L12 VCo$_{3}$, Ag-for-Co substitution, substitution level 1/24 by PET-OMat-S (machine-learned potential) → substitution energy 1.78 eV
breyite (CaSiO3) [P-1], Pb substituting for Si (site 2 of 3), 1 in 6 by DFT-PBEsol (remark: doubtful: two programs disagree under PBEsol) → substitution energy 7.56 eV
In$_{3}$Ga$_{2}$AlSb$_{6}$ [P$\bar{4}$m2, no. 115], Sn-for-Ga substitution, substitution level 1/4 by DFT (LDA) (remark: doubtful: it includes the strain energy of another functional's geometry) → substitution energy 0.69 eV
MAX-phase Ti$_{2}$GaC, Pt-for-Ti substitution, substitution level 1/16 by r²SCAN+SOC (remark: doubtful: it includes the strain energy of another functional's geometry) → substitution energy 2.34 eV
Ti$_{2}$NiB$_{2}$ [P4/mbm, no. 127], Co-for-Ni substitution, substitution level 1/8 by AM05 (remark: doubtful: it includes the strain energy of another functional's geometry) → substitution energy -0.25 eV
cubic BaZrO$_{3}$, Ti-for-Zr substitution, substitution level 1/8 by optB88-vdW (remark: doubtful: it includes the strain energy of another functional's geometry) → substitution energy 1.04 eV
Sc$_{6}$Ge$_{2}$PS$_{3}$ [P$\bar{1}$, no. 2], I-for-S substitution (site 2 of 2), substitution level 1/9 by DFT (LDA) (remark: doubtful: it includes the strain energy of another functional's geometry) → substitution energy 2.67 eV
InFeB2O6 [R-3], Pb substituting for In, 1 in 4 by vdW-DF (remark: not the ground state; doubtful: it includes the strain energy of another functional's geometry) → substitution energy 1.80 eV
Nb3Te [Pm-3n], Cl substituting for Te, 1 in 16 by DFT (r2SCAN) (remark: doubtful) → substitution energy 2.36 eV
Ga$_{2}$Al$_{2}$As$_{3}$Sb [Cmm2, no. 35], Ge-for-As substitution (site 1 of 2), substitution level 1/12 by PET-OMAD-S (machine-learned potential) → substitution energy 1.11 eV
SrPdP [P213], Ag substituting for Pd, 1 in 8 by r²SCAN+rVV10 → substitution energy 1.26 eV
rock-salt CdS, Er-for-Cd substitution, substitution level 1/16 by MACE-MPA-0 (machine-learned potential) → substitution energy -3.83 eV
Ca$_{2}$Ir$_{2}$GaSi [P4mm, no. 99], Na-for-Ca substitution (8-fold site), substitution level 1/8 by rev-vdW-DF2 (remark: doubtful: it includes the strain energy of another functional's geometry) → substitution energy 1.10 eV
IrIn$_{6}$Se$_{2}$S [P1, no. 1], Br-for-Se substitution (5-fold site), substitution level 1/6 by hybrid DFT (HSE06) (remark: doubtful: it includes the strain energy of another functional's geometry) → substitution energy -0.59 eV
Ca$_{5}$ZnO$_{6}$ [C2/m, no. 12], Bi-for-Zn substitution, substitution level 1/4 by DFT-PBEsol → substitution energy 2.54 eV
Al2SSe2 [I41md], Te substituting for S, 1 in 6 by optPBE-vdW → substitution energy 1.08 eV
Nb$_{2}$SC MAX phase [P6$_{3}$/mmc, no. 194], Te-for-S substitution, substitution level 1/8 by DFT (r2SCAN) → substitution energy 2.70 eV
TaNb3Al12 [P2/m], Ge substituting for Al (site 1 of 6), 1 in 24 by optB86b-vdW (remark: doubtful: it includes the strain energy of another functional's geometry) → substitution energy 0.59 eV
Ru$_{3}$Sn$_{7}$ [Im$\bar{3}$m, no. 229], Cu-for-Sn substitution (7-fold site), substitution level 1/28 by TM (remark: doubtful: it includes the strain energy of another functional's geometry) → substitution energy 2.22 eV
Co$_{7}$Ge$_{3}$Si [P3m1, no. 156], Cu-for-Co substitution (next to 6 Co, 2 Ge and 3 Si), substitution level 1/21 by MACE-MPA-0 (machine-learned potential) → substitution energy 0.66 eV
SnSb4Te7 [P-3m1], Pb substituting for Sb (site 1 of 2), 1 in 12 by optB86b-vdW (remark: doubtful: it includes the strain energy of another functional's geometry) → substitution energy -0.35 eV
Ti2Nb4CN5 [P1], B substituting for N (site 1 of 5), 1 in 15 by SevenNet-l3i5 (machine-learned potential) → substitution energy 1.38 eV
ordered GaTe$_{0.25}$S$_{0.75}$ [Cm, no. 8], P-for-S substitution (site 1 of 3), substitution level 1/12 by rVV10 → substitution energy 1.46 eV
Ba$_{3}$ZrFe$_{2}$O$_{9}$ [P$\bar{3}$m1, no. 164], Ca-for-Ba substitution (site 2 of 2), substitution level 1/9 by MS1 (remark: doubtful: it includes the strain energy of another functional's geometry) → substitution energy -1.98 eV